First-principles data

compound & space group & system & theory & remark & result \\
\hline
NaCu$_{15}$Ga$_{16}$Te$_{32}$ & P-4 & - & HSEsol & - & E$_{form}$ -0.41 eV per atom \\
Y3MgNi2Bi4 & R3m & - & HSE06+D3 & - & cell volume per atom 23.9 A^3/atom \\
Y$_3$Os$_4$Ga$_8$ & Pm-3m & - & DFT-r2SCAN & - & cell volume per atom 18.1 A^3/atom \\
Mo5N6 & P6322 & no spin & r2SCAN+rVV10 & - & cell volume per atom 10.4 A^3/atom \\
Li$_2$NpGe$_2$(001) surface & I4/mmm & - & RPBE & - & RPBE adsorption energy of N -1.40 eV \\
HfZr$_2$O$_6$ & P2$_1$/c & - & DFT-HSE06 & - & theoretical smallest valence-to-conduction band separation at the same k-point 5.40 eV; theoretical energy gap including spin-orbit interaction 5.39 eV; mass density 7.23 g/cm³; energy relative to competing phases 0 meV atom⁻¹ \\
Zn$_{23}$Be$_2$S$_{24}$(01-1) surface & P1 & - & DFT-r2SCAN & - & specific surface energy 0.51 J/m^2 \\
Ag2Ge13O24 & P21/c & - & DFT-r2SCAN & - & theoretical electronic band gap 0.00 eV \\
Sc2SiTe & R-3m & - & DFT-PBEsol & - & cell volume per atom 22.1 A^3/atom \\
Nd$_2$WO$_6$ & I4$_1$/acd & - & DFT-HSE06 & 4f levels left out & theoretical smallest valence-to-conduction band separation at the same k-point 4.58 eV; theoretical energy gap including spin-orbit interaction 4.41 eV \\
BiCuO2 & P21/m & - & DFT-r2SCAN & - & electron density-of-states effective mass 0.46 m₀; density of states effective mass of holes m$_{dh}$ 3.72 m₀; r²SCAN mean hole effective mass m$_h$* 1.77 m₀; smallest splitting between the lowest and next conduction bands near the conduction band minimum 1.48 eV; smallest principal value of the conduction-band effective mass tensor 0.31 m₀; electron effective mass in the heaviest direction 0.63 m₀ \\
In$_7$Te$_8$I$_5$ & P1 & - & DFT-HSE06 & - & theoretical smallest valence-to-conduction band separation at the same k-point 1.83 eV; theoretical energy gap including spin-orbit interaction 1.60 eV \\
Al2WN4 & I-4 & - & r2SCAN+rVV10 & - & theoretical electronic band gap 2.41 eV \\
LiSnN(0001) surface & P6$_3$mc & - & r2SCAN+rVV10 & may be polar & specific surface energy 0.96 J/m^2 \\
MgZn$_2$As$_2$ & P-3m1 & - & DFT-r2SCAN & - & cell volume per atom 19.0 A^3/atom \\
AuSnO$_4$ & Cmmm & - & DFT-r2SCAN & - & net spin moment 0.00 μ_B/atom \\